Q: What does r2SCAN+D3(BJ) give for Ga$_4$Ge$_3$Se$_4$Sn (Cm, #8) (remark: doubtful: it includes the strain energy of another functional's geometry)?
A: The enthalpy of mixing ΔH$_{mix}$ from the R$\bar{3}$m end members GaGeSe and GaSnSe is 1.961 meV atom⁻¹.